Simulation summary

three-coordinated O vacancy next to Ge and Y dopants in ZrO2 (Δμ(O) = −3.9 eV) was studied in VASP (HSE06 single points, Freysoldt), where its E_rel (first electron) equals 1.64 eV, its E_opt of the first trapped electron equals 3.52 eV, its correlation energy (U) equals -0.551 eV and its E_b equals 1.27 eV. Within our DFT code (r²SCAN, Freysoldt), Sc–V_O pair (threefold O site) in HfO2 at Δμ(O) = −2.6 eV is found to have an E_rel (first electron) of 1.06 eV, an E_opt of the first trapped electron of 2.55 eV and an E_b of 0.863 eV.